Calculated properties

We ran optB86b-vdW on r2SCAN geometries on Ta diffusion by exchange with a vacancy in orthorhombic iridium monosilicide (space group Pnma, No. 62) (on Ir's site, paired with a vacancy of Ir, axes b < a < c) (remark: not checked against measurements) and found that its solute–vacancy binding enthalpy at 0 K (positive when the pair is bound) is 0.17 eV.
We ran DD-PBE0 on HSE06 geometries on Mg at the In position complexed with a P-on-In antisite defect (MgIn–PIn) in cubic indium phosphide (space group F-43m, No. 216) (charge 0, spin 1/2, about C1 symmetry, nucleus: P with 1 P at 2.27 Å and 3 In at 2.61 to 2.65 Å, 4.05 Å from the atom with the most spin) and found that its local spin population from Voronoi analysis is 0.077 electrons.
When randomly placed Pd atoms on Ta sites in Ta (space group Im-3m) (3.0 per 100 lattice sites, atoms at rest, averaged over directions) is calculated with r2SCAN + Kubo-Greenwood on PBEsol geometries, the residual electrical resistivity is 9.5 μΩ-cm and the specific residual resistivity of the defects ρ0/c is 3.2 μΩ cm per % of sites.
We ran r2SCAN on HSE06 geometries on P at the Si position complexed with a H interstitial (P_Si–H_i) in 3C-silicon carbide (space group F-43m, No. 216) (3C polytype, charge +1, spin 1/2, about C3v symmetry, nucleus: C with 4 Si at 1.86 to 1.89 Å, 4.37 Å from the atom with the most spin, mean of 3 alike) (remark: this charge is never the stable one) and found that its local spin population from Voronoi analysis is 0.018 electrons.
We ran RPBE on diffusion of the pair of substitutional W and a vacancy on Si sites along the Σ5 (310)[001] symmetric tilt grain boundary in fluorite NiSi2 (remark: not checked against measurements; the defect's lowest form includes an antisite, and might come apart) and found that its segregation energy referenced to the identical defect in bulk NiSi2 (negative values favor segregation) is -0.48 eV.
When strontium and germanium co-doped GaN, hexagonal BN-like polymorph with planarity enforced, 4.17% and 4.17% of cation sites respectively (stress-free, one quasi-random Ga44Sr2Ge2N48 cell) is calculated with DFT-LDA (remark: not checked against measurements), the lattice parameter a is 3.319 Å and the c-axis lattice constant is 4.667 Å.
We ran rev-vdW-DF2 on the bond-breaking step N2H4* → NH2NH* + H* on fluorine-precovered iridium (211), 12.8 F nm⁻² (1.09 nm² cell) and found that its breaking N-H bond distance at the TS is 1.74 Å, its magnitude of the imaginary frequency at the transition state in the rigid-slab approximation is 366 cm⁻¹, its q_ads(TS), net Bader charge is 0.22 e and its zero-point energy correction to the forward activation energy is -0.24 eV.
We ran r2SCAN molecular dynamics on the recoil ejection of Cl from the surface of Cl-modified Cu(110) (11.2 Cl nm⁻² added to the bare surface) (kick along the outward normal to the Cl atom, which has 2 Cl-Cu bonds to the surface and is outermost, 0.72 nm² cell at 0 K, one trajectory after a recoil of 4.817 eV) and found that its ΔPE at 103.72 fs is 3.14 eV.
We ran r2SCAN meta-GGA on an extra Ni atom in amorphous silicon oxycarbide with 9% C and no H (charge 0, mean over cells) (remark: the glass is a bond-switching model) and found that its Ni Bader charge, transition-state configuration of migration is 0.02 e, its total spin moment at the transition state (TS) of the hop is 0.0 μB, its distance from Ni to its nearest atom at the transition state of migration is 1.90 Å and its deformation energy of the glass at the diffusion transition state is 2.07 eV.
We ran PBE0-D3(BJ) on r2SCAN+rVV10 geometries on the reaction Ta-O + CH3OH → Ta-OCH3 + H-O of one molecule with one Ta-O bond in amorphous Ta2O5 (at one 1.97 Å bond picked for a low transition state and for a low product, with the attacked Ta bonded to 6 O, and the leaving O to 2 Ta at an angle of 171° to the bond) (remark: barely checked against measurements; a learned potential made the glass; other bonds change too; probably about 0.2 eV too low, to judge by coupled cluster on molecules; the search is unsure in glasses with a metal; the attacked bond doesn't fully break) and found that its energy of the activated complex relative to the free gas and the bare glass is 0.27 eV and its transition-state energy above the molecule's lowest state beside the bond is 0.48 eV.
We ran DFT (PBEsol) on the band of the rock of CH3 bonded to Si (mixed with the antisymmetric Si-C stretch of CH3 bonded to Si; the 2nd highest in wavenumber of 3 such; 2 modes per cell) at the reacting site after the step O-H* + SiMe3(NMe2) → O-SiMe3* + HNMe2 on hydroxyl-covered monoclinic ZrO2(001) with 7.5 bridged OH groups per nm² (1.1 nm² cell) (remark: not checked against measurements; the product may have lower forms; rough, from few k-points) and found that its IIR per cell (in-plane, x + y) is 120 km/mol.
When H at the As position (HAs) in cubic ordered AlSb0.75As0.25 (space group P-43m, No. 215) (an ordered alloy) is calculated with DD-RSH-CAM, the r_min(H–Al), charge state q = +2 is 1.62 Å, the H displacement from the ideal lattice site, charge state +2 is 0.87 Å, the r_min(H–Al), charge state q = 0 is 1.85 Å, the H displacement from the ideal lattice site, charge state 0 is 1.40 Å, the r_min(H–Al), charge state q = -1 is 1.65 Å and the H displacement from the ideal lattice site, charge state -1 is 1.28 Å.
When interstitial H near the interface of SiO2 on the polar faces of 4H-SiC (model 3) (0.1 Å into the amorphous SiO2 from interface 2, the C face, (000-1), of 4H-SiC against SiO2, bonded to 1 C at charge +1, bonded to 1 Si at charge -1) is calculated with HSE06 hybrid DFT (remark: one site in one model; a metastable level; this method missed its lab check; includes rebonding), the vertical transition level for charge 0 to +1 above the VBM of 4H-SiC is 0.30 eV, the relaxation energy after the vertical transition from charge 0 to +1 is 2.74 eV and the configuration-coordinate difference ΔQ between the +1 and 0 charge states is 7.4 amu^½ Å.
We ran TASK on r2SCAN geometries on cubic ZnS (F-43m) doped with Cl on 6.25% of the S sites (1.6×10²¹ cm⁻³) (periodic array of neutral dopants, at the undoped r2SCAN lattice, no spin-orbit coupling) (remark: the same calculation in HSE06 missed its lab check) and found that its absorption-edge blueshift of the pristine host in the rigid-band approximation (RBA) at equivalent electron doping is 1.102 eV, its Drude effective mass of the dopant-free host with as many conduction electrons, modelled with rigid bands is 0.498 m_0 and its unscreened ħω_p (undoped host, rigid bands, same electron concentration) is 2.10 eV.
When a surface Pt atom (bonded to 9 Pt, and to C of the adsorbate; 0.2 Å above the adsorbate-free surface's top heavy atom) beside intact adsorbed pyridine on bare Pt(111) surface (coverage 0.94 per nm²) is calculated with PBEsol ΔSCF on r2SCAN+rVV10 geometries (remark: its lab check passed, but had no case like this), the EB(Pt 4f7/2) (EF = 0, calibrated to one experimental line) is 71.23 eV and the XPS chemical shift of Pt 4f7/2 from the substrate component is 0.17 eV.
When InGaZnO4 (space group R3m) with 4% Ti substitution on the In sublattice (4.9×10²⁰ cm⁻³) (crystal with Ga and Zn in separate layers, periodic array of neutral dopants, at the undoped r2SCAN lattice, no spin-orbit coupling) is calculated with r2SCAN meta-GGA (remark: the same calculation in HSE06 missed its lab check), the Fermi level position above the VBM is 2.496 eV, the blue shift of the absorption edge is 0.754 eV, the optical (conductivity) effective mass of electrons is 0.452 m_0 and the unscreened plasma frequency is 1.22 eV.